First-principles data

DFT-PBEsol gives SnPt₉Ti₂ (space group #123) a modulus of rigidity of 94 GPa and a modulus of elasticity of 251 GPa.
DFT-r2SCAN gives Lu2PtTe (space group R-3m) a mean atomic volume of 25.8 Å³/atom.